First-principles data

rutile SnO2, vanadium dopant on a tin site, charge state +1 by r2SCAN + T-matrix (remark: not checked against measurements; the defect's scattering is probably a little low; a weak resonance can come from the cell's size; the change in the bonds probably reaches beyond the atoms calculated) → resonant phonon-scattering frequency 2.2 THz
amorphous In-Ga-Zn oxide (In:Ga:Zn = 1:2:1), Ga atom (bonded to 4 O; 2.69 Å from the defect) at interstitial H (charge -1; as a hydroxyl; nearest metals Zn at 2.4 Å, Ga at 2.5 Å, Zn at 2.6 Å, Ga at 2.7 Å and Zn at 2.7 Å) by r²SCAN (remark: such values missed their lab check; a learned potential made the glass; it may ionize in a larger cell; metals trap two of the electrons, and in HSE06 such forms are almost never as stable as charge +1) → quadrupole coupling C_Q of ⁷¹Ga -14.7 MHz, field-gradient asymmetry η 0.03
2×1-reconstructed Si(001), otherwise H-terminated, reaction GeCl2(g) → GeCl2* (addition to dangling bonds; the Ge atom bridges the two sites) at the two atoms of one dimer (bare Ge and bare Ge), surface cell area 2.36 nm² by r2SCAN+rVV10 (remark: this method missed its lab check on barriers; no saddle was found; the barrier from the intact adsorbed state is unknown) → activation barrier (from the start of the path) 0.00 eV
isolated neutral Ne–W diatomic system, lowest state identified, atoms colliding head-on, vs. initial relative kinetic energy by scalar-relativistic LDA (remark: not checked against measurements; lacks spin-orbit coupling, which matters here) → distance of closest approach (at 1 eV) 2.016 Å, distance of closest approach (at 3 eV) 1.698 Å, distance of closest approach (at 10 eV) 1.444 Å, distance of closest approach (at 30 eV) 1.207 Å, distance of closest approach (at 100 eV) 0.936 Å, distance of closest approach (at 300 eV) 0.716 Å
4H-SiC, Ge_i center, in the most stable geometry along its diffusion pathway by DD-r2SCAN (remark: a rival form or path lies close; not checked against measurements) → lowest principal value of the elastic dipole (positive if it expands the crystal) (charge +2, Fermi level at the valence band top) 19.8 eV, middle principal value of the elastic dipole (positive if it expands the crystal) (charge +2, Fermi level at the valence band top) 20.0 eV, highest principal value of the elastic dipole (positive if it expands the crystal) (charge +2, Fermi level at the valence band top) 22.7 eV
vapor-phase conversion of TaBr5 and AlH3 into TaHBr4 and AlH2Br by exchange of ligands by r2SCAN-D4//ωB97X-D3(BJ) (remark: not checked against measurements) → reaction enthalpy at 298 K -46.6 kJ/mol
amorphous HfO2 with 6.7 OH/nm², HfCl4 adsorbed on a full inhibitor layer of aniline (bound by aniline + OH* → C6H6N* + H2O; 4.2 per nm²), 1.19 nm² surface unit cell by transition-state theory on r2SCAN+rVV10 (remark: not checked against measurements; one patch of a glass that a learned potential made; with estimated vibrations) → Arrhenius activation energy of molecular desorption (250 °C) 0.64 eV, log10 of the prefactor of molecular desorption in s⁻¹ (250 °C) 19.0, log10 of the rate constant of molecular desorption in s⁻¹ (150 °C) 11.4, log10 of the rate constant of molecular desorption in s⁻¹ (250 °C) 12.9
amorphous Si3N4 surface with 4.3 NH2 nm⁻² and 4.3 NH nm⁻², reaction N-H* + Si(nPr)(OMe)3 → N-Si(nPr)(OMe)2* + MeOH (Si(nPr)(OMe)3 = trimethoxy(propyl)silane), at a gas pressure of 10 Pa, in a 1.16 nm² simulation cell by transition-state theory on r2SCAN+rVV10 (remark: this method missed its lab check on sticking probabilities; its edge-sharing tetrahedra may be unusually reactive; one patch of a glass that a learned potential made; the slab has a lower form) → log10 of the net rate per site in s⁻¹, ignoring competing reactions (150 °C) -10.3, log10 of the net rate per site in s⁻¹, ignoring competing reactions (250 °C) -9.2, log10 of the net rate per site in s⁻¹, ignoring competing reactions (350 °C) -8.5, log10 of the net rate per site in s⁻¹, ignoring competing reactions (450 °C) -7.9
amorphous In-Ga oxide (In:Ga = 1:2), O atom (bonded to 1 In and 2 Ga; 1.59 Å from the defect) at interstitial H (charge +1; as a hydroxyl; nearest metals Ga at 2.5 Å, Ga at 2.6 Å, In at 2.7 Å, Ga at 2.7 Å and In at 2.9 Å) by r²SCAN (remark: not checked against measurements; a learned potential made the glass; includes a lasting rearrangement of the glass; without the cell's charged background, about 0.2 eV higher per unit of positive charge; with the core hole its sign may differ) → initial-state O 1s binding-energy shift (relative to its element's mean in the defect-free film) 0.94 eV, initial-state O 1s binding-energy shift (relative to the same atom without the defect) 0.82 eV
free-standing wurtzite (P6_3mc) AlN(10-10) slab with 6 cation layers, 2×1 slab, coverage of 2 NH3 per 31 Å² on each face by r2SCAN on r2SCAN+rVV10 geometries (remark: not checked against measurements) → surface energy (mean of both faces, relative to the crystal and free NH3 at 0 K) 0.01 J/m2, energy relative to the bulk wurtzite (P63mc) phase and free NH3 at 0 K 2.1 meV per cation, energy change from the bare film (per NH3 taken up, negative if favorable) -2.343 eV
low-density a-InGaZnO4 (ρ = 5.24 g/cm³), O atom (neighbours Ga at 1.81 Å (which has 4 O), Zn at 1.99 Å (4 O), Zn at 2.05 Å (4 O), Zn at 2.06 Å (3 O); 2.8 Å from the defect) at an O vacancy holding one H (charge +1; as H on metal; the missing O was bonded to 1 Ga and 2 Zn; nearest metals Ga at 1.9 Å, Zn at 2.1 Å, Zn at 2.2 Å, Zn at 3.0 Å and Ga at 3.0 Å) by HSE06 ΔSCF on r2SCAN geometries (remark: not checked against measurements; a learned potential made the glass; includes a lasting rearrangement of the glass; without the cell's charged background, about 0.2 eV higher per unit of positive charge) → core-level O 1s binding-energy shift (relative to its element's mean in the defect-free film) 0.95 eV
gas-phase reaction MoOCl4 + Si(OOH)(OSiH3)3 → Mo(OOSi(OSiH3)3)(OH)Cl4, second reactant: a molecular model of a hydroperoxide; surface modeled: silica by ωB97X-D3(BJ) → reaction entropy at 298 K and 1 bar -204.2 J/(mol K), zero-point contribution to the reaction enthalpy 2.8 kJ/mol
reaction Ru(acac)2(CO)2* → Ru(CH3C(O)CHC(CH2)O)(acac)(CO)2* + H* on Ru(0001) precovered with 1.9 acac per nm², 1.59 nm² cell, acac: acetylacetonate by rev-vdW-DF2 (remark: this method missed its lab check on clean surfaces' barriers; any barrier to entering the layer is left out) → energy of the transition state relative to the gas-phase reactant -1.99 eV
gas-phase negative ion formation via e⁻ + CuF(NH2) → Cu(NH2) + F⁻ by B2GP-PLYP-D3(BJ)//ωB97X-D3(BJ) (remark: not checked against measurements; the double hybrid and the other functionals disagree) → thermochemical threshold energy at 0 K 0.06 eV
gaseous C2H3F, name: fluoroethylene by PBE0-D3(BJ)//ωB97X-D3(BJ) → vertical ionization energy 10.42 eV, adiabatic ionization energy 10.05 eV
C vacancy near the interface of SiO2 on 4H-SiC(1-100), 4H-SiC side of interface 1, depth 5.6 Å, site with 4 Si neighbors by HSE (remark: one site in one model; this method missed its lab check) → vertical level above valence band of 4H-SiC (charge +1 to 0) 2.36 eV, relaxation energy after the vertical transition (charge +1 to 0) 0.68 eV, vertical level above valence band of 4H-SiC (charge 0 to +1) 0.94 eV, relaxation energy after the vertical transition (charge 0 to +1) 0.74 eV, mass-weighted displacement ΔQ between the charge states (+1/0) 2.7 amu^½ Å
α-cristobalite SiO2(101) with 4.9 Q³ silanols/nm², O atom (in Cl3H2MoO2; bonded to H and Mo; donating an H bond to O; one of 2 alike) of the adsorbed product of the step O-MoOCl3* + H2O → O-MoCl3(OH)2* (earlier: MoOCl4 binds at O-H and loses Cl as HCl), surface coverage 0.61 nm⁻² by r2SCAN ΔSCF on r2SCAN+rVV10 geometries (remark: not checked against measurements; the product may have lower forms) → core-level O 1s binding-energy shift (relative to O bonded to Mo in gaseous MoOCl4) -1.24 eV, initial-state part of the O 1s shift (relative to O bonded to Mo in gaseous MoOCl4) -0.89 eV, final-state (screening) part of the O 1s shift (relative to O bonded to Mo in gaseous MoOCl4) -0.35 eV
N-terminated rock-salt TaN(111) / L12 Al3Sc(111) junction, stacking from bottom to top, 13:4 coincidence cell, strain ≤ 1.6%, close-packed rows rotated by 14° from one crystal to the next by r²SCAN (remark: an idealized interface; a lower structure may exist) → interlayer spacing (between the lower TaN and the upper Al3Sc) 1.51 Å, shortest N-Al distance (between the lower TaN and the upper Al3Sc) 1.87 Å, shortest N-Sc distance (between the lower TaN and the upper Al3Sc) 2.12 Å, shortest Ta-Al distance (between the lower TaN and the upper Al3Sc) 2.86 Å, shortest Ta-Sc distance (between the lower TaN and the upper Al3Sc) 2.98 Å
RuAl (Pm-3m), unsupported 2.95-nm-thick nanosheet with (110) faces, made, thickness: 14 atomic layers, top-side adsorbate: ordered N at 7.9 atoms/nm², temperature: 300 K, transport direction: [001] by r²SCAN (remark: not checked against measurements; magnetic here, unlike the bulk, perhaps spuriously; functionals differ widely on its moments) → ballistic conductance per width (Fermi level shifted by -0.2 eV) 44.2 G₀/nm, ballistic conductance per width (Fermi level shifted by -0.1 eV) 43.9 G₀/nm, ballistic conductance per width (Fermi level shifted by +0.1 eV) 37.2 G₀/nm, ballistic conductance per width (Fermi level shifted by +0.2 eV) 33.2 G₀/nm
gas-phase reaction TaCl4(NiPr2) → TaCl4(NHiPr) + propene by transition-state theory on ωB97M-V//PBE0-D3(BJ) (remark: not checked against measurements) → log10 of the high-pressure rate constant in s⁻¹ (200 °C) -7.3, log10 of the high-pressure rate constant in s⁻¹ (300 °C) -3.5, log10 of the high-pressure rate constant in s⁻¹ (400 °C) -0.9
Cr(CO)6 adsorbed on bare Mo(110), coverage 0.89 per nm², intact by r2SCAN+rVV10 → net Bader charge on the adsorbate -3.20 e, work function change on adsorption 0.28 eV
gas-phase dissociative electron attachment e⁻ + AlBr3(SMe2) → AlBr3⁻ + Me2S by B2GP-PLYP-D3(BJ)//ωB97X-D3(BJ) (remark: not checked against measurements) → thermochemical threshold energy at 0 K -0.19 eV
antipolar Pbca phase of Hf0.5Zr0.5O2 with 6.25% Ti substitution on the cation sublattice, σ = 0, single SQS configuration, Hf15Zr15Ti2O64 by r²SCAN (remark: not checked against measurements) → shortest edge of the pseudocubic cell 5.006 Å, middle edge of the pseudocubic cell 5.065 Å, longest edge of the pseudocubic cell 5.232 Å
tetragonal P42/nmc phase of ZrO2 with 1.56% of the O sublattice left vacant without charge compensation, pseudomorphic to the polar phase's (111) plane biaxially strained by -2%, adopting its own minimum-energy orientation, Zr32O63 cell by r2SCAN+rVV10 → volume per cation site 33.29 Å³, mean in-plane stress (positive if tensile) -3.3 GPa